{"compound": "HfSi2", "space_group": "No. 63", "system": "unsupported nanowire of diameter 0.58 nm with its axis along [001], made, Hf2Si4 per period, 6 atoms in total", "method": "r²SCAN", "fraction of bulk bonds broken in the ideal cut (bond cutoff 3.23 Å) [%]": 38, "undercoordinated atom fraction (as cut, before relaxation) [%]": 100}
{"compound": "CoAl", "space_group": "Pm-3m", "system": "free-standing 1.74 nm diameter [110] nanowire, 84 atoms per repeat, as Al42Co42", "method": "GGA-PBEsol", "fraction of bulk bonds broken in the ideal cut (bond cutoff 2.93 Å) [%]": 15, "undercoordinated atom fraction (as cut, before relaxation) [%]": 48}